According to ωB97M-V//ωB97X-D3(BJ), the gas-phase dissociation PhCN⁻ → Ph⁻ + CN (parent molecule: benzonitrile) (remark: not checked against measurements) has a ΔE_diss(0 K) of 4.99 eV.
According to ωB97M-V//ωB97X-D3(BJ), the dissociation of gas-phase ZnHI⁺ into ZnH⁺ and I (remark: not checked against measurements) has a ΔE_diss(0 K) of 1.67 eV.
At the ωB97M-V//ωB97X-D3(BJ) level, the gas-phase dissociation PHEt⁻ → PEt + H⁻ (remark: not checked against measurements) shows a ΔE_diss(0 K) of 3.48 eV.
According to ωB97M-V//ωB97X-D3(BJ), the gas-phase dissociation Fe(C4H6)⁻ → Fe⁻ + 1,3-C4H6 (ligand: butadiene) (remark: not checked against measurements; unsure, as CCSD(T) disagrees; a ground state's spin is unsure; spin-contaminated) has a ΔE_diss(0 K) of 1.24 eV.